Simulation summary

Compound	Case	Method	Remark	Thermodynamic transition level ε(+2/0) relative to the Ge valence band maximum [eV]	Thermodynamic transition level ε(+1/0) relative to the Ge valence band maximum [eV]
V_O carrying 2 extra H atoms near the GeO2/Ge(001) heterointerface	0.4 Å deep in a-GeO2, measured from interface 1	DFT-r2SCAN	one site in one model; one charge is only metastable; the same calculation in HSE06 missed its lab check	-0.29	-0.74